First-principles data

zinc-blende GaAs [F-43m], V_{As}-H_{i}, charge -1, spin 1/2, about C1 symmetry, nucleus: Ga with 1 H at 1.58 Å and 3 As at 2.44 to 2.47 Å, 3.92 Å from the atom with the most spin
functional: PBEsol on HSE06 geometries
remark: this charge is never the stable one
net spin on the atom (in its Voronoi cell): 0.013 electrons

dissociative electron attachment to gas-phase TeOBr2 yielding TeBr2⁻ + O
functional: B2GP-PLYP-D3(BJ)//ωB97X-D3(BJ)
remark: not checked against measurements
thermochemical threshold energy at 0 K: 0.85 eV